Q: What does GGA-PBEsol give for chlorine at a Σ19 [1-10](116) symmetrical tilt grain boundary in body-centered cubic molybdenum (solute coverage of 1.63 nm⁻²) (remark: the same calculation in r2SCAN missed its lab check)?
A: The segregation energy at the most stable site, relative to the most stable site in bulk Mo (negative = bound) is -2.92 eV.